Crystal; System; Method; Remark; Bader charge of the reacting Si atom at the transition state [e]; Bader charge of the reacting F atom at the transition state [e]; Bader charge of the reacting Zn atom at the transition state [e]; Bader charge of the reacting C atom at the transition state [e]
amorphous SiO2 with 4.1 F/nm²; ligand transfer F* + Zn(CH3)2 → CH3* + ZnF(CH3), which hands CH3 to a top Si atom (originally bonded to 3 O and 1 F), cell area 1.45 nm²; r²SCAN+rVV10; "one patch of a glass that a learned potential made; the surface is metastable, as it has a lower form"; 3.31; -0.86; 1.01; -0.67